Simulation summary

Q: What does r²SCAN give for Nb_Ca in CaGe2O5 (space group P-1, triclinic) (16.7% Nb) (remark: doubtful: the result may have an error that comes from the set-up or the analysis)?
A: The average distance from the impurity site to the 8 nearest atoms is 2.399 angstrom.

Task: estimate the GGA-PBEsol result for a neutral Sb vacancy (3-fold site) in Ba3Sc2Sb4 (space group C2/m) (36-atom cell, from the pure elements).
Answer: ΔEf 3.38 eV

Task: estimate the PBEsol+SOC result for Bi substituting for Si (site 2 of 2) in MoSi7C8 (space group I-4m2) (1 in 14).
Answer: electronic density of states near the Fermi level (within about 0.4 eV) 0.313 states/eV per atom, total spin moment ms of the cell 0.032 Bohr magnetons and largest atomic spin magnetic moment 0.016 Bohr magnetons

Q: What does BEEF-vdW give for Lu substituting for Y in YMn2PN (space group Cmcm) (1 in 6)?
A: The electronic density of states near the Fermi level (within about 0.4 eV) is 0.763 states/eV per atom, the spin polarization near the Fermi level is -15.26 %, the total spin moment ms of the cell is 6.649 Bohr magnetons and the largest atomic spin magnetic moment is 1.024 Bohr magnetons.

Q: What does SevenNet-0 (machine-learned potential) give for Mn8Os2SiGe (space group C2/m, monoclinic)?
A: The heat of formation is -0.11 eV atom⁻¹.

Task: estimate the GGA-PBEsol result for neutral Ir_Co (site 2 of 2) in IrCo6Ni (space group P-6m2, hexagonal) (24-atom cell).
Answer: electronic density of states near the Fermi level (within about 0.4 eV) 1.100 states/eV per atom, spin polarization near the Fermi level -20.24 %, total spin moment ms of the cell 29.49 Bohr magnetons and largest atomic spin magnetic moment 1.681 Bohr magnetons

Task: estimate the HSE result for Cs3KAg2SbAs (space group Pm, monoclinic).
Answer: average bond length from Sb to its 2 closest atoms 2.710 angstrom and average bond length from As to its 2 closest atoms 2.541 angstrom

Task: estimate the r2SCAN+rVV10 result for Pb_Al in CrAlF6 (space group R-3, rhombohedral) (1 in 4).
Answer: total spin moment ms of the cell 11 Bohr magnetons and largest atomic spin magnetic moment 2.546 Bohr magnetons

Task: estimate the rVV10 result for neutral Te_S (site 3 of 3) in ordered GaTe0.5S0.5 (space group Cm, monoclinic) (36-atom cell, from the pure elements).
Answer: ΔEf 0.87 eV

Q: What does GGA-PBEsol give for Tl_In (10-fold site) in Sr3In11 (space group C2/m, monoclinic) (1 in 22)?
A: The electronic density of states near the Fermi level (within about 0.4 eV) is 0.392 states/eV per atom.

Q: What does r²SCAN give for BiTeS(110) (space group C2/m, monoclinic) (16.4 Å film)?
A: The work function is 4.45 eV.

Q: What does HSE give for the (10-10) surface of Sc2Ni3Si (space group P63/mmc) (8.6 Å film) (remark: doubtful: it includes the strain energy of another functional's geometry)?
A: The surface energy is 1.90 J m⁻².

Q: What does GGA-PBEsol give for neutral v_Pt (next to 4 Cu and 4 Pt) in Ba2Pt5Cu5 (space group Pmmm, orthorhombic) (24-atom cell)?
A: The electronic density of states near the Fermi level (within about 0.4 eV) is 0.392 states/eV per atom.

Q: What does GGA-PBEsol give for Cd substituting for Mg in CaMg2Y3 (space group P4/mmm) (1 in 8)?
A: The lattice constant a is 3.733 angstrom, the unit-cell edge length c is 12.61 angstrom, the average distance from the impurity site to the 8 nearest atoms is 3.211 angstrom and the lattice volume change on a per-atom basis is -0.400 %.

Task: estimate the r2SCAN+rVV10 result for Ge_Al in MoRu3Al2 (space group P4/mmm, tetragonal) (1 in 8).
Answer: electronic density of states near the Fermi level (within about 0.4 eV) 0.538 states/eV per atom

Task: estimate the DFT-LDA result for ZrCo3Ni3Ge6 (space group P31m, trigonal).
Answer: electronic density of states near the Fermi level (within about 0.4 eV) 0.694 states/eV per atom